DFT results

Task: estimate the rVV10 result for AgCs$_{2}$F$_{4}$ (Cmce).
Answer: spin moment per Ag atom 0.43 μB